DFT results

Compound	Space group	Theory	Result
Ge3SeTe2	Immm	r2SCAN meta-GGA	volumetric mass density 6.081 g/cc; average nearest-neighbor distance 2.892 Å; unit cell dimension a 4.141 Å; lattice constant b 5.873 Å; lattice parameter c 12.40 Å; mean distance d_avg of the 6 nearest atoms from the Ge site 2.930 Å
TiMn2CdO6	R3	HSE06 hybrid DFT	volumetric mass density 5.556 g/cc; average nearest-neighbor distance 1.941 Å; unit cell dimension a 5.115 Å; lattice parameter c 14.49 Å; mean distance d_avg of the 6 nearest atoms from the Ti site 1.965 Å
VTiZrS6	P3m1	r²SCAN+D3(BJ)	volumetric mass density 3.583 g/cc; average nearest-neighbor distance 2.451 Å; unit cell dimension a 3.463 Å; lattice parameter c 17.06 Å; mean distance d_avg of the 6 nearest atoms from the V site 2.404 Å
ScInGaAl	Pmmm	r2SCAN meta-GGA	volumetric mass density 5.659 g/cc; average nearest-neighbor distance 2.964 Å; unit cell dimension a 4.172 Å; lattice constant b 4.212 Å; lattice parameter c 4.283 Å; mean distance d_avg of the 12 nearest atoms from the In site 2.986 Å
NbSrSbO6	Cm	r2SCAN meta-GGA	volumetric mass density 4.956 g/cc; average nearest-neighbor distance 1.965 Å; unit cell dimension a 10.07 Å; lattice constant b 3.907 Å; lattice parameter c 7.564 Å; lattice parameter β (conventional cell) 116.3 deg
Sr4Au4Bi3Sb	P-43m	r2SCAN meta-GGA	volumetric mass density 8.739 g/cc; average nearest-neighbor distance 3.061 Å; unit cell dimension a 7.104 Å; mean separation ⟨d⟩ between bismuth and its 4 closest neighbors 3.092 Å; mean separation ⟨d⟩ between antimony and its 4 closest neighbors 3.030 Å
TaTi3CN3	P-6m2	DFT (PBEsol)	volumetric mass density 6.851 g/cc; average nearest-neighbor distance 2.045 Å; unit cell dimension a 3.543 Å; lattice parameter c 8.442 Å; mean distance d_avg of the 4 nearest atoms from the Ti site 2.054 Å
HfTiGe	Ima2	r2SCAN meta-GGA	volumetric mass density 9.324 g/cc; average nearest-neighbor distance 2.687 Å; unit cell dimension a 5.179 Å; lattice constant b 6.424 Å; lattice parameter c 6.401 Å; mean separation ⟨d⟩ between hafnium and its 15 closest neighbors 3.124 Å
Mg4KPAs2	P4/mmm	r2SCAN meta-GGA	volumetric mass density 2.667 g/cc; average nearest-neighbor distance 2.753 Å; unit cell dimension a 4.390 Å; lattice parameter c 10.25 Å; mean distance d_avg of the 20 nearest atoms from the K site 4.034 Å
LuSc3C2Cl4	Pm	r²SCAN+D3(BJ)	volumetric mass density 4.279 g/cc; average nearest-neighbor distance 2.445 Å; unit cell dimension a 5.999 Å; lattice constant b 3.465 Å; lattice parameter c 9.105 Å; lattice parameter β (conventional cell) 102.7 deg
PbCuSr	P63/mmc	DFT (PBEsol)	volumetric mass density 7.564 g/cc; average nearest-neighbor distance 2.927 Å; unit cell dimension a 4.652 Å; lattice parameter c 8.397 Å; mean distance d_avg of the 3 nearest atoms from the Pb site 2.686 Å
distrontium stannate	Pbam	r2SCAN meta-GGA	volumetric mass density 5.734 g/cc; average nearest-neighbor distance 2.202 Å; unit cell dimension a 6.089 Å; lattice constant b 10.10 Å; lattice parameter c 3.372 Å; mean separation ⟨d⟩ between strontium and its 7 closest neighbors 2.575 Å